First-principles data

Task: estimate the transition-state theory on optB88-vdW//r²SCAN+rVV10 result for the reaction O-H* + Hf(NEtMe)4 → O-Hf(NEtMe)3* + HNEtMe (Hf(NEtMe)4 = tetrakis(ethylmethylamido)hafnium) on methylated amorphous SiO2 with 2.8 Si-CH3/nm² and 1.4 OH/nm² (model of SiOCH) (in-plane cell area 1.45 nm², pressure of the gas 10 Pa) (remark: not checked against measurements; an upper limit; one patch of a glass that a learned potential made; the slab may have a lower form).
Answer: Arrhenius activation energy for desorption of the gaseous product at 250 °C 1.05 eV and 250 °C desorption rate constant of the gaseous product, as log10(k/s⁻¹) 7.4